At the r2SCAN+rVV10 level, a surface Mo atom (bonded to O and 10 Mo, and to Cl of the adsorbate; 1.1 Å below the adsorbate-free surface's top heavy atom) beside reacted AlMe2Cl (split into CH3AlCl (on Mo and O) and CH3 (on Mo)) on Mo(110) surface with a 1/2 ML (2×1) oxygen overlayer in threefold sites (coverage 0.89 × 10¹⁴ cm⁻²) (remark: other products may be lower) shows a Mo–O bond length of 2.30 Å, a shortest Mo–Mo bond length of 2.56 Å, a Mo-Mo bond length (max) of 3.23 Å and a distance from surface Mo to the bonded Cl atom of the adsorbate of 2.78 Å.